Simulation summary

formula & space group & system & functional & remark & result \\
\hline
alpha-quartz SiO2 & - & complex formed by aluminum at the silicon position and lithium at an interstitial site, charge -1, spin 1/2, about C1 symmetry, nucleus: Al with 4 O at 1.70 to 1.76 Å and 1 Li at 2.56 Å, part of the defect, 5.06 Å from the atom with the most spin & HSE06 hybrid DFT & this charge is never the stable one & ∫(ρ↑ − ρ↓) dV over the atom's Voronoi cell 0.000 electrons \\
Zn on Si's site near the interface of amorphous SiO2 on amorphous InGaZnO4 (model 2) & - & 1.9 Å into the amorphous SiO2 from interface 2, at a site bonded to 4 O & HSE06 hybrid DFT & one site in one model; this method missed its lab check & isotropic O-17 hyperfine coupling constant of the atom with the largest spin density, charge state -1 -32.9 MHz \\
amorphous indium-gallium oxide (3:1 In:Ga) & - & O atom (bonded to 3 In and 1 Ga; 2.26 Å from the defect) at interstitial H (charge -1; as a hydroxyl; nearest metals In at 2.4 Å, Ga at 2.6 Å, In at 2.6 Å, In at 2.7 Å and In at 2.8 Å) & HSE06 on r2SCAN geometries & such values missed their lab check; a learned potential made the glass; it may ionize in a larger cell; metals trap two of the electrons, and in HSE06 such forms are almost never as stable as charge +1 & C_Q (e²qQ/h) of ¹⁷O -1.47 MHz \\
bare m-HfO2(-111) surface & - & surface Hf atom (bonded to 6 O, and to F of the adsorbate; 1.1 Å below the adsorbate-free surface's top heavy atom) beside intact adsorbed CHF3, coverage 0.76 per nm² & PBEsol ΔSCF on r2SCAN+rVV10 geometries & its lab check passed, but had no case like this; less sure for a transition metal in a compound & Hf 4f7/2 core-level shift with respect to the substrate line 0.29 eV \\
amorphous gallium-zinc oxide (1:1 Ga:Zn) & - & O atom (bonded to 2 Ga and 1 Zn; 3.13 Å from the defect) at an O vacancy (charge 0; the missing O was bonded to 2 Ga and 1 Zn; nearest metals Ga at 1.5 Å, Ga at 1.7 Å, Ga at 3.5 Å, Ga at 3.6 Å and Zn at 3.6 Å) & r2SCAN meta-GGA & such values missed their lab check; a learned potential made the glass; includes a lasting rearrangement of the glass & C_Q (e²qQ/h) of ¹⁷O 5.24 MHz; ηQ 0.46 \\
otherwise saturated H/Si(001)-(2×1) surface & - & reaction GeH3SiH3(g) → GeH3* + SiH3* (dissociative adsorption) at the two atoms of one dimer (bare Si and bare Si), 2.36 nm² cell & transition-state theory on HSE06-D3(BJ)//r2SCAN+rVV10 & r2SCAN+rVV10 missed its lab check on barriers; a lower path may exist & base-10 logarithm of the forward reaction rate constant (s⁻¹) from the adsorbed complex at 800 °C 8.4; base-10 logarithm of the forward reaction rate constant (s⁻¹) from the adsorbed complex at 1000 °C 9.1 \\
reaction AlH(dmap)* → Al(dmap)* + H* on Al-terminated NiAl(100) & - & dmap: 1-dimethylamino-2-propoxide & rev-vdW-DF2 & this method puts whole depositions too far uphill & reaction energy relative to isolated adsorbed species, without coadsorbate interactions -0.03 eV \\
Si•(Si₂Ge) dangling bond near the SiO2/Si0.5Ge0.5(001) interface with the Si0.5Ge0.5 held to the Si in-plane lattice & - & 0.8 Å into the Si0.5Ge0.5 from interface 2, total charge 0, reaction: Si• + HCl → Si-Cl + H & r2SCAN+rVV10 & one path at one site in one model; not checked against measurements & ΔE(∞), reactants and products each at infinite separation 0.92 eV \\
interstitial O near the interface of SiO2 with the polar 4H-SiC faces, (0001) and (000-1) & - & 0.3 Å into the 4H-SiC from interface 1, the Si face, (0001), of 4H-SiC against SiO2, bonded to 1 C + 1 Si at charge 0, bonded to 2 Si at charge -2 & TASK & one site in one model; its rebonding leaves an atom further out short of a bond; the defect moves or rebonds away from this site; its depth differs with its charge; the same calculation in HSE06 missed its lab check & effective correlation energy U_eff at charge state -1 -1.74 eV \\
monoclinic ZrO2 & - & complex formed by germanium at the zirconium position and hafnium at the zirconium position, charge -1, spin 1/2, about C1 symmetry, nucleus: O with 3 Zr at 2.09 to 2.17 Å, 2.58 Å from the atom with the most spin & PBEsol on HSE06 geometries & this charge is never the stable one & isotropic ¹⁷O HFCC -47.3 MHz; axial component of the ¹⁷O hyperfine tensor, (A∥ − A_iso)/2 -9.08 MHz; nuclear quadrupole coupling constant of ¹⁷O 0.59 MHz; ∫(ρ↑ − ρ↓) dV over the atom's Voronoi cell 0.072 electrons \\
clean Ta(110) & - & O atom (bonded to C, and to 3 Ta of the surface) of intact adsorbed acetylacetone (enol), coverage 0.81 per nm² & RPBE ΔSCF on r2SCAN+rVV10 geometries & its lab check passed, but had no case like this & O 1s core-level binding energy relative to EF (calibrated against one experimental peak) 531.97 eV \\
clean Co(0001) & - & W atom (bonded to 6 C, and to 2 Co of the surface) of intact adsorbed W(CO)6, coverage 1.19 per nm² & r2SCAN ΔSCF on r2SCAN+rVV10 geometries & its lab check passed, but had no case like this; its calibration, in a metal, may not carry over; at best metastable, as a reacted form is lower; less sure for a transition metal in a compound & W 4f7/2 core-level binding energy relative to EF (calibrated against one experimental peak) 31.11 eV \\
GaN(10-10) from a bare start, with 2.0 N per nm² substituted, each by 3 Br & - & 0.99 nm² cell & r2SCAN+rVV10 & - & Bader charge state (average net charge) of newly added Br attached to 2 Ga -0.50 e; average Br-Ga distance for added Br with 2 bonded Ga neighbors 2.498 Å \\
one Y atom on free-standing monolayer 1H-MoS2 with Re in place of one Mo & - & at the transition state for passing through & r2SCAN+rVV10 & - & r_min(Y–Mo) 2.92 Å; ΔE_def(sheet) 8.47 eV \\
Al3Os2 & I4/mmm, #139 & substrate-free layer, 1.42 nm thick, parallel to the (001) plane, 10 atomic layers, both faces Al-terminated and cut 1.26 Å above the next Os layer, 300 K, current along [010] & PBEsol + non-self-consistent spin-orbit coupling on rescaled r2SCAN geometries & not checked against measurements & ballistic conductance divided by width (Gb/W) 9.66 G₀/nm; ballistic electrical conductance divided by cross-section area 0.529 ×10¹⁵ S/m²; ballistic conductance per unit area normalised by its bulk value 0.935; conductivity normalised by its bulk value at the same constant τ 1.24 \\
a-In–Ga–Zn–O with cation ratio In:Ga:Zn = 2:3:1 & - & O atom (bonded to 1 In and 2 Ga; 2.96 Å from the defect) at an O vacancy holding two H (charge 0; as two H on metals; the missing O was bonded to 2 In and 2 Ga; nearest metals Ga at 2.2 Å, In at 2.3 Å, In at 2.4 Å, Ga at 2.5 Å and In at 3.4 Å) & r2SCAN meta-GGA & not checked against measurements; a learned potential made the glass; with the core hole its sign may differ & O 1s binding energy shift in the initial-state approximation, relative to the O mean in the pristine film 0.41 eV; ΔEB(O 1s, initial state) with respect to the same site in the defect-free cell 0.22 eV \\
bixbyite Sc2O3 & - & interstitial chlorine (Cl_{i}) diffusion, path: the lowest for long-range travel, charge +1 & HSE06 hybrid DFT & a rival form or path lies close; not checked against measurements & migration volume ΔVm = ∂Em/∂P -4.2 Å3; lowest slope of migration energy vs. tensile biaxial strain in the (001) plane among hop orientations -28 meV/%; strain derivative of the migration barrier for biaxial strain in the (001) plane (tensile positive), maximum over orientations 165 meV/%; smallest signed change in migration barrier per unit tensile strain over all orientations, uniaxial stress along [110] -124 meV/%; (∂Em/∂ε)_max over orientations, uniaxial stress along [110], tension positive 103 meV/% \\
SiGe (space group F-43m) doped with 7.3×10²⁰ cm⁻³ S occupying 3.12% of the Si sublattice & - & ordered alloy, periodic array of neutral dopants, at the undoped r2SCAN lattice, site symmetry -43m, no spin-orbit coupling & LAK on r2SCAN geometries & not checked against measurements; another form is close in energy, and other methods may prefer it; its carriers are neither clearly free nor bound; the conduction band edge is ill-defined & energy of the lowest split conduction-band-edge level in the doped crystal relative to the undoped edge -0.328 eV; spectral weight of the lowest sublevel of the split CBM 32 %; dopant-induced shift of the second-lowest CBM sublevel -0.027 eV; fraction of conduction-band-edge spectral weight in the second lowest of the split levels 29 %; shift of the third-lowest component of the split CBM relative to the undoped CBM 0.171 eV; w3 of the split conduction band minimum 37 % \\
SiC & P63mc, #186 & nitrogen on the carbon sublattice at the C core of a basal 90° Shockley partial, 4H polytype, Burgers vector 1/3⟨1-100⟩, line along ⟨11-20⟩, glide plane (0001), core structure: glide set, with the single-period reconstruction, one defect per 12.3 Å of line & r2SCAN meta-GGA & - & shortest interatomic distance from N in the bulk crystal (charge state +1) 1.91 Å; Löwdin atomic charge on N in the bulk (q = +1) -0.87 e \\
C & Fd-3m & W on C's site, charge +1, spin 1/2, about D2d symmetry, nucleus: W with 12 C at 1.86 to 2.60 Å, part of the defect and with the most spin & HSE06 hybrid DFT & transition-metal guests' couplings missed their lab check; the orbital term is left out, and may be large; the isotropic part lacks core polarization; in a test radical the isotropic part was over 25% off the all-electron value & dipolar hyperfine constant T(¹⁸³W) (A∥ = A_iso + 2T) -28.1 MHz \\
clean Rh(111) & - & Pt atom (in C8H13Pt; bonded to 7 C) of the adsorbed product of the step Pt(MeCp)Me3 → Pt(MeCp)Me2* + Me*, coverage 1.01 per nm² & r2SCAN on r2SCAN+rVV10 geometries & the product may have lower forms & ground-state Bader charge of Pt 0.37 e; Pt atomic spin moment (ground state) 0.40 μB \\
reaction H2* + Cl* → HCl* + H* on Al-terminated RuAl(100) precovered with 5.6 Cl per nm² & - & 1.07 nm² cell & rev-vdW-DF2 & this method missed its lab check on clean surfaces' barriers; the search may have missed a lower arrangement of the layer; it binds differently on the clean surface; the clean surface's value is doubtful & change in transition-state energy from the clean surface, with both energies relative to the gas 0.05 eV \\
the aqueous conversion of [Ce(C6H5O7)(OH)(H2O)4] (square antiprismatic, singlet, ligand bound by 1 alcohol O and 2 carboxyl O, protonated at carboxyl O) to [Ce(C6H5O7)(OH)(H2O)4] (dodecahedral, singlet, ligand bound by 1 alcohol O and 2 carboxyl O, protonated at carboxyl O) & - & ligand, in any protonation state: citrate & ωB97M-V/SMD//B3LYP-D4 with 12 explicit outer waters and a learned potential's vibrations & not checked against measurements; unsure by about 10 kJ/mol & standard free energy change ΔG° at 25 °C 37.0 kJ mol⁻¹ \\
zinc-blende GaSb & - & sodium at the gallium position, charge -2, Na relaxed off the site, like an interstitial beside a vacancy, no free-carrier scattering, 1e20 defects/cm³ & r2SCAN + T-matrix and Boltzmann transport & this method missed its lab check on dopants that give free carriers; the defect's scattering is probably a little low & phonon heat conductivity at a temperature of 200 K 15.1 W m⁻¹ K⁻¹; phonon heat conductivity at a temperature of 400 K 9.57 W m⁻¹ K⁻¹; phonon heat conductivity at a temperature of 600 K 7.19 W m⁻¹ K⁻¹ \\
N_O point defect close to the interface of amorphous Al2O3 on amorphous InGaZnO4 & - & 0.4 Å into the amorphous Al2O3 from interface 2, at a site bonded to 2 Al + 2 In, Fermi level at the VBM of amorphous InGaZnO4, against N2 molecules and O2 molecules & r2SCAN meta-GGA & one site in one model; not checked against measurements & formation energy, charge state 0 5.14 eV; formation energy, charge state -1 6.09 eV \\
amorphous InGaZnO4 & - & reaction Ga-O + HCl → Ga-Cl + H-O of one molecule with one Ga-O bond, at one 1.92 Å bond picked as typical, with the attacked Ga bonded to 5 O, and the leaving O to 1 Ga, 2 Zn and 1 In at angles of 102°, 105° and 109° to the bond, in the product & r2SCAN+rVV10 & a learned potential made the glass; other bonds change too; the molecule falls apart with no barrier; the attacked bond doesn't fully break & net Bader charge of the gallium atom under attack 1.89 e; Bader charge of the leaving oxygen -1.30 e; QTAIM charge of the molecule's Cl atom -0.62 e; Bader effective charge of the H atom that undergoes transfer 0.64 e \\
β-Ga2O3 & C2/m & Ca on Ga's site next to Zn on Ga's site, charge -1, spin 1/2, on the Ga site with 4 O at a mean 1.84 Å and the Ga site with 6 O at a mean 2.00 Å, about C1 symmetry & HSE06 hybrid DFT & - & total net spin on calcium atoms 0.00 electrons; total net spin on gallium atoms -0.01 electrons; total net spin on oxygen atoms 1.01 electrons; total net spin on zinc atoms 0.01 electrons \\
amorphous gallium-zinc oxide (5:1 Ga:Zn) & - & O atom (of a hydroxyl; neighbours Ga at 1.89 Å (which has 4 O), Ga at 1.89 Å (4 O); H at 0.973 Å; 0.97 Å from the defect) at interstitial H (charge +1; as a hydroxyl; nearest metals Ga at 2.4 Å, Ga at 2.4 Å, Ga at 2.8 Å, Ga at 3.0 Å and Ga at 3.1 Å), 1 eV broadening, energy scale calibrated to ZnO's measured peak & r2SCAN with half a core hole & not checked against measurements; a learned potential made the glass & O K-edge XAS cross section at the maximum of the sole peak 1.68 Mb \\
gaseous GaMe2(NMe2) & - & name: (dimethylamido)dimethylgallium & binary-encounter-Bethe (BEB) theory on G0W0 levels//ωB97X-D3(BJ) & not checked against measurements & electron-impact TICS at 70 eV 18.5 Å²; electron-impact TICS at 100 eV 18.0 Å²; electron-impact TICS at 200 eV 14.4 Å²; electron-impact TICS at 500 eV 8.67 Å²; electron-impact TICS at 1000 eV 5.35 Å² \\
lone cobalt adatom on a pseudomorphic Re monolayer film on Ru(0001) & - & - & RPBE & the same calculation in r2SCAN+rVV10 missed its lab check on metal adatoms; the added element's arrangement is assumed & adsorption energy relative to the free atom (negative = bound) -3.958 eV \\
gas-phase proton-transfer reaction NbCl2F3 + HCl → NbCl3F2 + HF & - & - & transition-state theory with Eckart tunneling on PW6B95-D3(BJ)//ωB97X-D3(BJ) & the same calculation in ωB97M-V missed its lab check on rates & log10(k∞/cm³ molecule⁻¹ s⁻¹) at 100 °C -17.6; log10(k∞/cm³ molecule⁻¹ s⁻¹) at 200 °C -16.8; log10(k∞/cm³ molecule⁻¹ s⁻¹) at 300 °C -16.2; log10(k∞/cm³ molecule⁻¹ s⁻¹) at 400 °C -15.7 \\
Pt & Fm-3m, #225 & in tension along [111], other stresses relaxed & RPBE & sensitive to the electronic smearing; past the first instability in r2SCAN & tensile Cauchy stress σ at a strain of 20% 19.7 GPa; tensile Cauchy stress σ at a strain of 22.5% 19.9 GPa; tensile Cauchy stress σ at a strain of 25% 19.8 GPa; tensile Cauchy stress σ at a strain of 27.5% 19.4 GPa \\